Computed values

r2SCAN+rVV10 gives the C$_{16}$H$_{12}$CoN$_6$S$_2$ (100) surface in C2/c (a half-occupied layer of H termination above H, C, C, H, C, C, a half-occupied layer of H and C) a tensile surface stress τ averaged over in-plane directions of 0.0 N/m.

r2SCAN with HSE06 band edges gives $\mathrm{Li_{Sr}}$ in NbSr$_2$N$_3$ in C2/c (Wyckoff site 8f, x = 0.24, y = 0.2, z = 0.86, optimal growth conditions for forming this defect) an E$_{form}$ (E$_F$ at midgap) of 1.24 eV.

HSE06 hybrid DFT gives $\mathrm{Al_{Ge}}$ in CaGe$_2$O$_5$ in P$\bar{1}$ (Wyck. 1a, frac. coords. 0 0 0) (remark: further charges may be stable) a trap level E$_t$ − E$_v$ (1−/0) of 1.18 eV and a trap depth E$_c$ − E$_t$ (1−/0) of 3.44 eV.

r2SCAN meta-GGA gives $\mathrm{C_{Al}}$-$\mathrm{Ca_{Al}}$ in alpha-Al$_2$O$_3$ (remark: C_Al–Ca_Al(-4) has rearranged away from the named sites; the host may rearrange around C_Al–Ca_Al(-4); C_Al–Ca_Al(-4) may not be converged; C_Al–Ca_Al(-6) can rearrange into a lower defect; C_Al–Ca_Al(-6) has rearranged away from the named sites; the host may rearrange around C_Al–Ca_Al(-6); C_Al–Ca_Al(-6) may not be converged) a trap level E$_t$ − E$_v$ (6−/4−) of 6.50 eV.

r2SCAN with HSE06 band edges predicts that $\mathrm{C_{O}}$ in WCa$_3$O$_6$ in R$\bar{3}$ (site (0.03, 0.19, 0.4), multiplicity 18, Wyckoff letter f) (remark: further charges may be stable) has a trap level E$_t$ − E$_v$ (2+/4+) of 2.27 eV, a trap depth E$_c$ − E$_t$ (2+/4+) of 2.60 eV, a trap level E$_t$ − E$_v$ (1+/2+) of 2.79 eV, a trap depth E$_c$ − E$_t$ (1+/2+) of 2.09 eV, a trap level E$_t$ − E$_v$ (1−/1+) of 3.40 eV and a trap depth E$_c$ − E$_t$ (1−/1+) of 1.47 eV.

r2SCAN meta-GGA predicts that the AlGa$_2$Ag$_3$Se$_6$ (103) surface in I$\bar{4}$ (3 Ag termination above 3 Se, 3 Ag, 3 Se and GaAl$_2$, from the bulk band edges) has an ionization potential (IP) of 5.6 eV.

r2SCAN meta-GGA gives Cu$_6$Ca$_5$O$_{12}$ in P2/c a net magnetization of 0.0 μ_B/atom.

r2SCAN with HSE06 band edges gives Si vacancy in BaY2Si2O7F2 in P-1 (site 2i at 0.27 0.93 0.22, in the growth that favours it most) (remark: further charges may be stable) a formation energy at the VBM for charge state -4 of 17.52 eV.

r2SCAN meta-GGA predicts that a self-trapped hole in Ca5Ge3O11 in P-1 has an energy gain upon self-trapping of 1.06 eV, an energy level above the valence band maximum of 2.72 eV, a strain energy of the distorted lattice of 1.66 eV and a barrier height for site-to-site hopping of 0.52 eV.

DD-RSH-CAM predicts that La on Ca's site in Ca9CdO10 in C2/m (site 4h at 0 0.3 0.5) (remark: further charges may be stable) has a trap level E$_t$ − E$_v$ (1−/1+) of 5.79 eV and a trap depth E$_c$ − E$_t$ (1−/1+) of 0.71 eV.

HSE06 hybrid DFT gives $\mathrm{H_{i}}$ in Ca$_2$P$_2$S$_6$ in P2$_1$/c (remark: further charges may be stable) a trap level E$_t$ − E$_v$ (1−/1+) of 2.38 eV and a trap depth E$_c$ − E$_t$ (1−/1+) of 1.85 eV.

r2SCAN+U+rVV10 predicts that the Mn$_2$Rb$_3$Cl$_7$ (001) surface in I4/mmm (Cl termination above Rb) has a tensile surface stress τ averaged over in-plane directions of 0.0 N/m.

r2SCAN meta-GGA gives Al on Zr's site next to Y on Zr's site in HfZrO4 in Pc (an ordered alloy) a pair binding energy ($\mathrm{Al_{Zr}}^{0}$ + $\mathrm{Y_{Zr}}^{0}$ → ($\mathrm{Al_{Zr}}$-$\mathrm{Y_{Zr}}$)$^{0}$, positive = bound) of 0.76 eV and a pair binding energy ($\mathrm{Al_{Zr}}^{1-}$ + $\mathrm{Y_{Zr}}^{1-}$ → ($\mathrm{Al_{Zr}}$-$\mathrm{Y_{Zr}}$)$^{2-}$, positive = bound) of -0.03 eV.

r2SCAN meta-GGA gives the cubic perovskite ZrBaO$_3$ (100) surface (BaO termination above ZrO$_2$ and, on the other side, ZrO$_2$ termination above BaO) an average surface formation energy of 1.17 J/m2, an energy of filled surface states above the top of the valence band of 0.69 eV and a mean direction-averaged surface stress (tensile positive) of 1.7 N/m.

r2SCAN meta-GGA gives the (001) surface of PuPt2In7 in I4/mmm (ending in 2 In over Pt and, on the other side, ending in PuIn over 2 In) an average surface formation energy of 0.82 J/m2 and a mean direction-averaged surface stress (tensile positive) of -0.3 N/m.

DD-RSH-CAM predicts that $\mathrm{Nb_{Ti}}$ in ecandrewsite (TiZnO$_3$) has a PL FWHM (300 K, hole capture, initial charge 0) of 0.74 eV.